When FeCr3TiTe6 in R3, #146 is calculated with r2SCAN, the largest atomic magnetic moment is 3.48 μ_B, the magnetization is 0.35 T, the absolute DOS spin polarization at E_F is 100 % and the min(E_non-FM) − E_FM is -16 meV per magnetic atom.

We ran r2SCAN+rVV10 on RuVO5 in P-1, #2 and found that its density ρ is 5.36 g cm⁻³, its formation energy ΔE_cp relative to the most competing phases is 24 meV per atom and its E_coh per atom is 5.46 eV/atom.

When SnGeSe2 in Pmc21 is calculated with r2SCAN+rVV10, the total magnetic moment per atom is 0.00 Bohr magnetons per atom.

When Cu2HfO4 in P2/c, #13 is calculated with r2SCAN, the calculated minimum direct band gap is 1.30 eV.

We ran r2SCAN on Mg2MoO5 in I4/mmm, #139 and found that its formation enthalpy is -2.40 eV/atom.

When Ga5Ge2Bi in R-3m is calculated with r2SCAN, the total density of states (TDOS) at E_F is 0.08 per eV per atom.

When Fe2MnSn in Cmcm, #63 is calculated with r2SCAN, the V/N is 14.6 A^3/atom.

When ScIr3B2 in P6/mmm is calculated with r2SCAN (remark: the magnetic order is undecided), the total magnetic moment per atom is 0.00 Bohr magnetons per atom.

When CuSc3O6 in C2/m, #12 is calculated with r2SCAN, the formation enthalpy is -3.00 eV/atom.

When La2CoNi9 in Immm, #71 is calculated with r2SCAN, the calculated band gap is 0.00 eV.

When Mg2Cd3S5 in C2/m is calculated with r2SCAN+rVV10, the V/N is 19.1 A^3/atom.

When La3MoAs5 in P63/m, #176 is calculated with r2SCAN (remark: the magnetic order is undecided), the largest atomic magnetic moment is 1.20 μ_B, the magnetization is 0.10 T, the absolute DOS spin polarization at E_F is 31 % and the min(E_non-FM) − E_FM is 2 meV per magnetic atom.